Computed values

crystal & symmetry & case & method & remark & defect formation energy [eV] \\
\hline
In$_4$AlP$_2$Sb$_3$ & P1 & neutral P vacancy (V$_{P}$) (next to 4 In), 30-atom cell, from the pure elements & r2SCAN+SOC & doubtful: it includes the strain energy of another functional's geometry & 2.29 \\
Bi$_2$Sb$_2$SeTe$_5$ & C2/m & neutral Sb vacancy (V$_{Sb}$), 40-atom cell, from the pure elements & LDA & - & 1.91 \\
V$_3$Al & Fm$\bar{3}$m & neutral vanadium-on-Al antisite defect, 32-atom cell, V-rich & MACE-MPA-0 (machine-learned potential) & - & -0.32 \\
Ta$_3$MoSi$_2$ & Fmm2 & neutral H interstitial defect (H$_{i}$), 36-atom cell, from the pure elements & r2SCAN+SOC & doubtful: it includes the strain energy of another functional's geometry & -0.21 \\
LiLa$_2$FeO$_6$ & R$\bar{3}$ & neutral Fe vacancy (V$_{Fe}$), 40-atom cell, from the pure elements & PBEsol & not the ground state & 10.63 \\
Ta$_4$W$_3$Mo$_4$ & C2/m & neutral Ta-on-Mo antisite defect (Ta$_{Mo}$) (next to 3 Mo, 2 Ta and 3 W), 44-atom cell, from the pure elements & SG4 & doubtful: it includes the strain energy of another functional's geometry & -0.13 \\
GeSi$_2$C$_2$Sn & P6$_3$mc & neutral Sn-on-Ge antisite defect (Sn$_{Ge}$), 36-atom cell, from the pure elements & OFR2 & doubtful: it includes the strain energy of another functional's geometry & 1.48 \\
GeBi$_4$S$_7$ & Cm & neutral Ge-on-S antisite defect (Ge$_{S}$) (site 5 of 7), 36-atom cell, from the pure elements & PET-OMat-S (machine-learned potential) & doubtful: it includes the strain energy of another functional's geometry & 1.96 \\
V$_6$MnCo & P4/mmm & neutral H interstitial defect (H$_{i}$), 32-atom cell, from the pure elements & r2SCAN-L & doubtful: it includes the strain energy of another functional's geometry & 0.15 \\
Ba$_2$AuCu & Pmc2$_1$ & neutral Cu vacancy (V$_{Cu}$), 32-atom cell, from the pure elements & HSE06 & doubtful: it includes the strain energy of another functional's geometry & 0.18 \\
Zn$_8$S$_4$Se$_3$Te & Pmm2 & neutral S-on-Se antisite defect (S$_{Se}$) (site 2 of 2), 32-atom cell, from the pure elements & HSE06 & doubtful: it includes the strain energy of another functional's geometry & -0.17 \\
Y$_2$Pd$_6$B & P4/mmm & neutral Pd vacancy (V$_{Pd}$) (13-fold site), 36-atom cell, from the pure elements & r2SCAN & - & 1.98 \\
W2Mo3AlN6 & P3m1 & neutral W vacancy (site 2 of 2), 48-atom cell, from the pure elements & r2SCAN+SOC & - & 1.31 \\
KNaMg2P2 & P4mm & neutral K-on-Na antisite, 24-atom cell, from the pure elements & HSE06 & doubtful: it includes the strain energy of another functional's geometry & -0.13 \\
Ca3Ni6Cu2Al & C2/m & neutral Cu vacancy, 36-atom cell, from the pure elements & LDA & doubtful: it includes the strain energy of another functional's geometry & 1.40 \\
Pd$_3$Ge & I4/mcm & neutral Pd vacancy (V$_{Pd}$) (12-fold site), 32-atom cell, Ge-rich & HSE06 & doubtful: it includes the strain energy of another functional's geometry & 0.87 \\
LaAl2Si2 & P-3m1 & neutral La vacancy, 45-atom cell, from the pure elements & MS-B86bl & doubtful: it includes the strain energy of another functional's geometry & 3.32 \\
FeCo$_6$Ge & P$\bar{6}$m2 & neutral Fe-on-Co antisite defect (Fe$_{Co}$) (site 1 of 2), 24-atom cell, from the pure elements & PET-OMat-S (machine-learned potential) & - & 0.03 \\
WMo$_5$N$_6$ & R32 & neutral W vacancy (V$_{W}$), 48-atom cell, from the pure elements & LDA & doubtful: it includes the strain energy of another functional's geometry & -0.38 \\
BaPbSn$_2$O$_6$ & Pmm2 & neutral Ba-on-Pb antisite defect (Ba$_{Pb}$), 40-atom cell, from the pure elements & WC & doubtful: it includes the strain energy of another functional's geometry & -4.59 \\
Ti$_2$Mn$_2$Co$_2$GaAl & P$\bar{4}$m2 & neutral Al-on-Co antisite defect (Al$_{Co}$), 32-atom cell, from the pure elements & r2SCAN & doubtful & 0.57 \\
Sc$_4$InC$_2$S & P$\bar{6}$m2 & neutral N interstitial defect (N$_{i}$), 32-atom cell, from the pure elements & PET-MAD-S 1.6 (machine-learned potential) & - & -0.55 \\
Zr2TiMo3N6 & P312 & neutral Zr-on-Mo antisite (site 3 of 3), 36-atom cell, from the pure elements & HSE06 & doubtful: it includes the strain energy of another functional's geometry & -1.16 \\
Ge3Sb2SeTe5 & Cm & neutral Ge-on-Te antisite (site 1 of 5), 33-atom cell, from the pure elements & LDA & doubtful: it includes the strain energy of another functional's geometry & 1.00 \\
MgY$_2$Cu$_2$ & P4/mbm & neutral Mg vacancy (V$_{Mg}$), 30-atom cell, from the pure elements & HSE06 & doubtful: it includes the strain energy of another functional's geometry & 1.55 \\
MgPd5Te & P4/mmm & neutral Te vacancy, 28-atom cell, from the pure elements & mBEEF & doubtful: it includes the strain energy of another functional's geometry & 3.85 \\
LaCuAuGe$_2$ & I$\bar{4}$m2 & neutral Au-on-La antisite defect (Au$_{La}$), 25-atom cell, from the pure elements & PET-OMAD-S (machine-learned potential) & - & 4.05 \\
TiCuAl$_5$ & R3m & neutral Cu-on-Al antisite defect (Cu$_{Al}$) (site 1 of 5), 28-atom cell, from the pure elements & MACE-MPA-0 (machine-learned potential) & - & -0.06 \\
Cu7Al & Fm-3m & neutral Cu-on-Al antisite, 32-atom cell, Cu-rich & HSE06 & doubtful: it includes the strain energy of another functional's geometry & 0.15 \\
Ti$_3$VC$_2$P$_2$ & P3m1 & neutral C vacancy (Vac$_{C}$) (next to 6 Ti), 32-atom cell, from the pure elements & HSE06 & doubtful: it includes the strain energy of another functional's geometry & 2.67 \\
orthorhombic WTiMo2S8 & Pmm2, orthorhombic & neutral Mo-site vacancy (site 1 of 2), 24-atom cell, from the pure elements & r2SCAN+D3(BJ)-ATM+SOC & doubtful: it includes the strain energy of another functional's geometry & 6.86 \\
Ni$_3$Ge & P6$_3$/mmc & neutral Ni-on-Ge antisite defect (Ni$_{Ge}$), 24-atom cell, Ni-rich & MACE-MPA-0 (machine-learned potential) & - & 0.14 \\